crystal & symmetry & case & functional & static dielectric constant κ \\
\hline
monoclinic TaLa$_2$NaO$_6$ & P2$_1$/c, #14 & -1.6% biaxial strain parallel to (010) & r2SCAN & 24.4 \\